DFT results

| formula | space group | case | experimental value | theory | remark | magnetic moment [μB/atom] |
|---|---|---|---|---|---|---|
| Mn2Sr2BaO6 | I4/mmm | - | - | r2SCAN meta-GGA | - | 0.73 |
| TiTaHf2O8 | Pmm2 | - | - | DFT-LDA | - | 0.06 |
| MoCrN2 | P-3m1 | P-3m1 configuration, 62% heteroatomic pairs | - | r2SCAN meta-GGA | doubtful | 0.06 |
| Al2YTiO6 | P4/mmm | pressure: 20 GPa | - | DFT (PBEsol) | - | 0.10 |
| MnCaO2 | C2/m | (001)-plane biaxial strain: -2.4% | - | PBE+U | - | 0.00 |
| Ni4PdCoFe2 | Pmmm | -1.5% uniaxial deformation along [010] | - | DFT (PBEsol) | - | 1.29 |
| Sn2FeNi5 | Amm2 | pressure: 15 GPa | - | DFT (PBEsol) | - | 0.31 |
| Rb2Mn5As4 | Cmcm | - | - | DFT (PBE) | - | 0.00 |
| EuGaO3 | C2/m | -1.6% uniaxial strain along [100] | - | DFT (PBEsol) | - | 1.20 |
| Ni2MgO3 | P-3m1 | - | - | r2SCAN meta-GGA | - | 0.67 |
| Bi3Eu | P4/mmm | in the EuSn3 lattice | - | DFT (PBEsol) | - | 0.00 |
| NiRbF3 | P63/mmc | - | NiRbF3 (6H, P63/mmc): saturation moment per atom = 0.152 μB | PBEsol+U | - | 0.40 |
| GaMn3 | P21/m | (010)-plane biaxial strain: +1% | unstrained GaMn3 (D022, I4/mmm): saturation moment per atom = 0.26 μB | DFT (PBE) | doubtful: the run may have ended in a false, metastable or unconverged electronic or spin state | 0.00 |
| FeAgO2 | Cmcm | - | - | r2SCAN+rVV10 | - | 0.00 |
| B1 ErSb | - | (111)-plane biaxial strain: +1% | - | RPBE | - | 1.39 |
| ZrTi2SrO6 | P4/mmm | pressure: 8 GPa | - | r2SCAN meta-GGA | doubtful | 0.00 |
| CuCoTa | Cmcm | +4.5% [001]/[010] shear strain | - | DFT (PBE) | - | 0.20 |
| Ti3WO8 | C222 | ε_biax = +3% in the (010) plane, all other strains zero | - | DFT (PBEsol) | - | 0.09 |
| Fe4CoPt2Ni | Amm2 | +5.4% shear strain between [001] and [010] | - | DFT (PBEsol) | - | 1.68 |
| TiTe | Fm-3m | - | - | r2SCAN meta-GGA | not the ground state | 0.91 |
| hexagonal MnSrO3 | P63/mmc | - | - | r2SCAN meta-GGA | not the ground state | 0.60 |
| MnPdOSe | Cm | - | - | DFT (PBEsol) | - | 0.00 |
| perovskite ScGdO3 | - | +3% uniaxial deformation along [100] | - | WC | - | 1.40 |
| TaFeSr2O6 | P4/mmm | - | - | DFT (PBEsol) | - | 0.35 |
| Ru2SrBa3O9 | P-3m1 | - | - | DFT (PBEsol) | doubtful | 0.05 |
| ordered Ru2Ge0.5Si0.5 | P-6m2 | pressure: 2 GPa | - | DFT (PBEsol) | doubtful | 0.16 |
| MnTe | - | sheet, in the CuTe lattice | - | DFT (PBE) | - | 0.87 |
| FeZrSr2O6 | Fm-3m | +1.6% uniaxial deformation along [110] | - | DFT (PBE) | - | 0.20 |
| PdCoFe2 | P4/mmm | -2.4% uniaxial deformation along [001] | - | DFT (PBEsol) | - | 1.90 |
| MoCrO6 | P4/mmm | in the WMoO6 lattice | - | DFT (PBE) | - | 0.00 |
| Ni9EuAs5 | P63/mmc | - | - | PBE+U | - | 0.48 |
| Ni3Fe | Cmmm | - | Fe0.25Ni0.75 (Pm-3m): saturation moment per atom = 1.22 μB (single crystal, 300 K, atomically ordered, volume magnetization) | PW91 | - | 1.17 |